PET-OMat-S (machine-learned potential) run on SnGe2SiS8 (space group P-4) finished: B0 = 17 GPa
hybrid DFT (HSE06) run on Pd3CuZn2 (space group P4/mmm) finished: density of states N(E) averaged over approximately EF ± 0.2 eV = 0.229 states/eV per atom
PET-OMat-S (machine-learned potential) run on MoWGe4 (space group Cmmm), P = 9 GPa finished: volume = 14.6 Å^3/atom
DFT (r2SCAN) run on AuInPd (space group F-43m) (remark: doubtful: the cell and its end members may not have kept one structure) finished: enthalpy of mixing ΔH_mix from the Fm-3m end members AuIn2 and AuPd2 = -229.0 meV atom⁻¹
vdW-DF-C09 run on SiSe2 (space group I-42d), at 3 GPa finished: computed band gap = 2.24 eV [observed: SiSe2 (phase not stated) at ambient pressure: band gap = 2.4 eV]
DFT-PBEsol run on NaAgHgSiTe4 (space group I-4) (remark: doubtful) finished: orientationally averaged electronic relative permittivity εr,∞ = 10.05, isotropically averaged refractive index n(λ → ∞) = 3.171
DFT-PBEsol run on anti-K2NiF4-type Ca4Bi2O finished: lowest zone-center optical phonon frequency (negative if imaginary) = 59.63 cm⁻¹
DFT-PBEsol run on MnNi2Al3 (space group P4/mmm) finished: volume = 12.0 Å^3/atom